Crystal & Space group & Case & Functional & Conduction band minimum below the vacuum level [eV] \\
\hline
PbCaH4 (1 0 0) surface & Pmn21, #31 & 7.2 Å film & DFT-PBE & 3.10 \\
Sn2CGe (11-20) surface & P3m1, #156 & 7.9 Å film & DFT (LDA) & 4.29 \\
Al2AsSb & P-4m2 & (100) surface, 19.1 Å film & HSEsol & 4.13 \\
ScInN2 & - & (11-20)-oriented film, about 7 Å thick & DFT (r2SCAN) & 3.07 \\